DFT results

| formula | space group | case | theory | volume [Å³ per atom] |
|---|---|---|---|---|
| tetragonal N₁₁Si₆Y₃ | P4bm, No. 100 | -1.5% biaxial strain in the (110) plane | PET-MAD-S 1.6 (machine-learned potential) | 11.6 |
| tetragonal CuN₂RbTi | P4̄m2, No. 115 | - | vdW-DF-cx | 16.5 |